Calculations on Mg3ZnO4 (space group R-3m) (+1% uniaxial strain along [11-20]) with PBE+D3(BJ) yield an atomic volume of 9.5 Å3/atom. With DFT-PBEsol, we obtain for HfWCSi (space group R3m, #160) an electronic density of states near the Fermi level (within about 0.2 eV) of 0.400 states/eV per atom and a ⟨vF⟩ of 3.897 10⁵ m/s.